Calculated properties

PET-OMat-S (machine-learned potential) gives pyrite-type platinum diphosphide (Pa-3) (+1.5% biaxial strain in the (001) plane) an E_strain of 8.676 meV/atom and a direction-averaged in-plane stress σ_ip (positive for tension) of 5.699 GPa.

RPBE gives monoclinic Cu2In2SSe3 (C2) (remark: doubtful: it includes the strain energy of another functional's geometry) an enthalpy of formation of -0.41 eV per atom.

PBE gives Nb2C (P-3m1) a V/N of 14.1 A^3/atom.

MACE-MPA-0 (machine-learned potential) predicts that Sn2SeTe (P-6m2) has an enthalpy of formation of -0.33 eV per atom.

PBE predicts that hexagonal Ba2Hf2P3Br3 (P-6m2) has a mean density of states in a window of roughly ±0.2 eV centred on E_F of 0.215 states/eV per atom.

HSE06@PBE gives Hf3ZrO8 (P-4m2) a theoretical energy band gap of 6.34 eV.

SevenNet-l3i5 (machine-learned potential) predicts that orthorhombic CuSnAlAs2 (Pmmm) (remark: without LO-TO splitting) has a highest phonon wavenumber at q = 0 (without LO–TO splitting) of 256 cm⁻¹.

PBEsol gives orthorhombic CuAl4 (Ccce) (at 10 GPa) a mean density of states in a window of roughly ±0.2 eV centred on E_F of 0.304 states/eV per atom.

PBE predicts that orthorhombic CoNiCu2 (Pmm2) (+1.5% uniaxial strain along [001]) has a mean density of states in a window of roughly ±0.2 eV centred on E_F of 0.998 states/eV per atom, a ⟨v_F⟩ of 2.591 10⁵ m/s, a spin polarisation of the electronic states near the Fermi level of -61.29 %, a largest atomic spin magnetic moment of 1.672 μ_B, an E_strain of 1.514 meV/atom and a uniaxial stress (+ tensile, − compressive) of 3.148 GPa.

PBEsol gives monoclinic In2Ga4P5As (Cm) a CBM effective mass of 0.10 m₀.

In experiments on LiNbO3 (R3c), the formation enthalpy is -1365.2 kJ/mol (hexagonal, 298 K). LDA gives rhombohedral lithium metaniobate (R3c) an enthalpy of formation of -3.05 eV per atom.

PBEsol predicts that Ba2FeNbO6 (P4/mmm) (remark: not the ground state) has a unit cell dimension a of 3.986 Å, a c of 8.204 Å, a ρ of 6.619 g cm⁻³, a mean nearest-neighbour distance of 2.132 Å, a minimum first-shell distance around Nb of 1.961 Å and a longest Nb bond length in the first coordination shell of 1.993 Å.